{"formula": "bare W(110)", "case": "bis(cyclopentadienyl)dimethylhafnium adsorbed on a full inhibitor layer of butanethiol (bound by BuSH → C4H9S* + ½ H2; 6.1 per nm²), less one molecule per cell,, 1.48 nm² cell, gas at 10 Pa", "xc": "transition-state theory on rev-vdW-DF2//r2SCAN+rVV10", "remark": "not checked against measurements; the reference layer relaxed to a lower form; with estimated vibrations", "common logarithm of the fraction of sites occupied by the intact molecule at equilibrium at 250 °C, disregarding reactions": -9.8}
{"formula": "pristine (100) surface of TiN", "case": "reaction RuO4 → RuO3* + O* at a full inhibitor layer of (dimethylamino)dimethyl(octyl)silane (bound by SiMe2(nOct)(NMe2) → SiC12H28N* + ½ H2; 1.1 per nm²), less one molecule per cell,, A = 1.78 nm², P = 10 Pa", "xc": "transition-state theory on rev-vdW-DF2//r2SCAN+rVV10", "remark": "not checked against measurements; from a constrained structure, not a true saddle; its electronic state is in doubt; no saddle was found; with estimated vibrations", "log10 γ (γ = reaction probability per collision) at 250 °C": 0.0}
{"formula": "SiO2(101) (α-cristobalite, OCH3 coverage 4.9 nm⁻²)", "case": "reaction OMe* + MoCl5 → Cl* + MoCl4(OMe), 1.63 nm² supercell", "xc": "optB88-vdW//r2SCAN+rVV10", "remark": "r2SCAN+rVV10 missed its lab check on barriers; an approximate top, which may be no true saddle", "barrier height measured from the adsorbed state [eV]": 1.24, "apparent activation energy relative to the separated reactants [eV]": 0.35}
{"formula": "amorphous HfO2 with 6.7 F per nm²", "case": "reaction HfCl4 → HfCl3* + Cl*, 1.19 nm² cell", "xc": "ωB97M-V//r2SCAN+rVV10", "remark": "r2SCAN+rVV10 missed its lab check on barriers; a lower path may exist; an unconfirmed saddle; includes a rearrangement of the surface; one patch of a glass that a learned potential made; the saddle may be that of another motion; the slab has a lower form", "barrier height measured from the adsorbed state [eV]": 0.55}
{"formula": "clean (0001) surface of ruthenium", "case": "bis(ethylcyclopentadienyl)ruthenium adsorbed on a full inhibitor layer of imidazole (bound by imidazole → C3H3N2* + ½ H2; 4.4 per nm²), A = 1.57 nm², P = 10 Pa", "xc": "transition-state theory on rev-vdW-DF2//r2SCAN+rVV10", "remark": "not checked against measurements; with estimated vibrations", "common logarithm of the fraction of sites occupied by the intact molecule at equilibrium at 250 °C, disregarding reactions": -9.6}
{"formula": "clean (111) surface of copper", "case": "reaction Ru(tmm)(CO)3 → Ru(tmm)(CO)2* + CO* (Ru(tmm)(CO)3 = tricarbonyl(trimethylenemethane)ruthenium) at a full inhibitor layer of (dimethylamino)dimethyl(octyl)silane (bound by SiMe2(nOct)(NMe2) → SiC12H28N* + ½ H2; 1.3 per nm²), less one molecule per cell,, A = 1.48 nm², P = 10 Pa", "xc": "transition-state theory on rev-vdW-DF2//r2SCAN+rVV10", "remark": "not checked against measurements; the product can fall back, so it assumes a further step that takes 1 s; with estimated vibrations", "log10 of the net rate per site in s⁻¹ at 150 °C, for this reaction in the absence of competing ones": -0.8, "log10 of the net rate per site in s⁻¹ at 250 °C, for this reaction in the absence of competing ones": -3.1, "log10 of the net rate per site in s⁻¹ at 350 °C, for this reaction in the absence of competing ones": -4.7}
{"formula": "amorphous MoO3 with 4.1 OH per nm² (a model of molybdenum's native oxide), carrying the product of Mo(cht)(CO)3 → Mo(cht)(CO)2* + CO", "case": "H2 adsorbed, 1.46 nm² cell", "xc": "rev-vdW-DF2//r2SCAN+rVV10", "remark": "not checked against measurements; one patch of a glass that a learned potential made; the precursor's own reaction is doubtful; the reference surface relaxed to a lower form", "adsorption energy for molecular (undissociated) adsorption, negative if favourable [eV]": -0.28}
{"formula": "Si(100)-(2×1) with one Si–NH2 and one Si–H per dimer and all Si–NH2 sites along the same edge of the row", "case": "bis(cyclopentadienyl)ruthenium adsorbed, 1.18 nm² supercell", "xc": "r2SCAN+rVV10", "d(Ru_ads–H_surf), shortest [angstrom]": 2.75}
{"formula": "amorphous Al2O3 surface bearing 7.2 OH groups per nm²", "case": "full inhibitor layer of trimethoxy(phenyl)silane (bound by SiPh(OMe)3 + H* → SiC8H11O2* + CH4O), lateral cell area 1.11 nm², 1.8 molecules per square nanometre", "xc": "r2SCAN+rVV10", "remark": "one patch of a glass that a learned potential made; sensitive to the site; the full layer is bonded otherwise than a lone molecule; the slab has a lower form", "absolute energy of the slab's highest occupied level (vs. vacuum) [eV]": -6.33, "conduction band minimum of the slab relative to vacuum [eV]": -2.16}
{"formula": "Ge(100)-(2×1), with one H on each dimer atom", "case": "reaction Ge-H* + HfCl4 → Ge-Cl* + HfHCl3, 1.28 nm² cell", "xc": "r2SCAN+rVV10", "remark": "this method missed its lab check on barriers", "barrier height measured from the adsorbed state [eV]": 1.24, "apparent activation energy relative to the separated reactants [eV]": 0.68}
{"formula": "clean (110) surface of molybdenum", "case": "reaction [C6H5N]H* + InCp → [C6H5N]In* + CpH (InCp = (cyclopentadienyl)indium) at a full inhibitor layer of aniline (bound by aniline → C6H6N* + ½ H2; 2.6 per nm²), A = 1.54 nm², P = 10 Pa", "xc": "transition-state theory on optB88-vdW//r2SCAN+rVV10", "remark": "not checked against measurements; an unconfirmed saddle; with estimated vibrations", "Ea(from adsorbed state, 250 °C) in the Arrhenius rate law [eV]": 1.50, "log k (base 10, k in s⁻¹) for the surface reaction from the adsorbed state at 250 °C": -2.3, "log10 of the rate constant of the reverse reaction in s⁻¹ at 250 °C": 5.3, "log10 γ (γ = reaction probability per collision) at 250 °C": -13.5}